Computed values

Hf0.36La0.27Al0.2Lu0.17O1.417N0.175 glass | r²SCAN+rVV10 (remark: a learned potential made the glass) | gravimetric density 7.426 g/cm³ | modulus of elasticity in tension 124.167 GPa | average coordination number of the cations 5.923 | average bond distance 2.216 angstrom | ΔE_form -3.405 eV atom⁻¹
Al0.61Si0.3Hf0.09O0.694N0.667 glass | r²SCAN+rVV10 (remark: a learned potential made the glass) | gravimetric density 3.779 g/cm³ | modulus of elasticity in tension 172.748 GPa | average coordination number of the cations 4.329 | average bond distance 1.844 angstrom | ΔE_form -2.190 eV atom⁻¹
(Y2O3)0.449(MgO)0.551 glass | r²SCAN+rVV10 (remark: a learned potential made the glass) | gravimetric density 4.513 g/cm³ | modulus of elasticity in tension 110.768 GPa | average coordination number of the cations 5.488 | average bond distance 2.191 angstrom | ΔE_form -3.454 eV atom⁻¹
Ge18Te82 glass (at.%) | r²SCAN+rVV10 (remark: a learned potential made the glass) | specific mass 5.47 g/cm³
amorphous Si52Y42Al6 oxynitride with 12% N | a learned potential | specific mass 3.753 g/cm³ | number density 75.404 atoms/nm³ | average coordination number of the cations 5.127
(ZnO)0.427(Al2O3)0.167(In2O3)0.167(ZrO2)0.24 glass | r²SCAN+rVV10 (remark: a learned potential made the glass) | specific mass 5.27 g/cm³
(GeO2)0.438(TiO2)0.379(Nb2O5)0.183 glass | r²SCAN+rVV10 (remark: a learned potential made the glass) | gravimetric density 3.922 g/cm³ | modulus of elasticity in tension 62.438 GPa | average coordination number of the cations 4.865 | average bond distance 1.862 angstrom | ΔE_form -2.559 eV atom⁻¹
a-Si0.71Na0.19Al0.1Ox | r²SCAN+rVV10 (remark: a learned potential made the glass; the cells have voids) | specific mass 2.27 g/cm³
amorphous Co71B29 | r2SCAN (remark: a learned potential made the glass) | specific mass 8.13 g/cm³
Se60Ge30Ga10 glass | r²SCAN+rVV10 (remark: a learned potential made the glass) | specific mass 4.57 g/cm³
(SiO2)0.624(La2O3)0.176(HfO2)0.2 glass | r²SCAN+rVV10 (remark: a learned potential made the glass) | gravimetric density 4.780 g/cm³ | modulus of elasticity in tension 78.382 GPa | average coordination number of the cations 5.280 | average bond distance 2.076 angstrom | ΔE_form -3.358 eV atom⁻¹
(HfO2)0.71(SiO2)0.29 glass | r²SCAN+rVV10 (remark: a learned potential made the glass) | gravimetric density 7.130 g/cm³ | modulus of elasticity in tension 113.834 GPa | average coordination number of the cations 5.567 | average bond distance 2.000 angstrom | ΔE_form -3.481 eV atom⁻¹
amorphous As45Ge25Se30 | r²SCAN+rVV10 (remark: a learned potential made the glass) | specific mass 4.70 g/cm³
glassy Co38Fe37B25 (at.%) | r2SCAN (remark: a learned potential made the glass) | gravimetric density 7.720 g/cm³ | mean coordination number (MCN) 12.175 | average bond distance 2.411 angstrom | ΔE_form -0.022 eV atom⁻¹
Si0.64Ba0.36O0.672N0.645 glass | r²SCAN+rVV10 (remark: a learned potential made the glass) | gravimetric density 4.037 g/cm³ | modulus of elasticity in tension 81.976 GPa | average coordination number of the cations 5.262 | average bond distance 2.306 angstrom | ΔE_form -2.166 eV atom⁻¹
glassy Co68Nb18Fe14 (at.%) | r2SCAN (remark: a learned potential made the glass; some cells are partly ordered) | specific mass 8.73 g/cm³
Ge20Sb27Se53 glass (at.%) | r²SCAN+rVV10 (remark: a learned potential made the glass) | gravimetric density 4.982 g/cm³ | modulus of elasticity in tension 20.626 GPa | mean coordination number (MCN) 2.743 | average bond distance 2.563 angstrom | ΔE_form -0.142 eV atom⁻¹
In14Sb34S52 glass (at.%) | r²SCAN+rVV10 (remark: a learned potential made the glass) | gravimetric density 4.646 g/cm³ | modulus of elasticity in tension 31.750 GPa | mean coordination number (MCN) 3.117 | average bond distance 2.609 angstrom | ΔE_form -0.295 eV atom⁻¹
amorphous Zr61Ni29B10 | r2SCAN (remark: a learned potential made the glass) | gravimetric density 6.918 g/cm³ | mean coordination number (MCN) 11.923 | average bond distance 2.923 angstrom | ΔE_form -0.229 eV atom⁻¹
a-Ta0.54Al0.29Ti0.17Ox | r²SCAN+rVV10 (remark: a learned potential made the glass) | specific mass 6.12 g/cm³
Ge29Sb20Te51 glass (at.%) | r²SCAN+rVV10 (remark: a learned potential made the glass) | specific mass 5.66 g/cm³
Ge12Sb34Se54 glass (at.%) | r²SCAN+rVV10 (remark: a learned potential made the glass) | specific mass 5.09 g/cm³
HfO2–TiO2 glass (93 mol% HfO2, 7 mol% TiO2) | r²SCAN+rVV10 (remark: a learned potential made the glass) | specific mass 9.08 g/cm³
glassy Cu43Ni16Zr11B30 (at.%) | r2SCAN (remark: a learned potential made the glass) | specific mass 7.58 g/cm³